Simulation summary

With r2SCAN, we obtain for a (111)-oriented surface of double perovskite Ba₂InNbO₆ (terminated by a half-occupied layer of In, with BaO₃ beneath, from the bulk band edges) an ionization potential (IP) of 4.47 eV.

Calculations on the (10-1) surface of CaPb2UO6 in P21/c (ending in O over O, from the bulk band edges) with r2SCAN yield an ionization potential (IP) of 5.67 eV.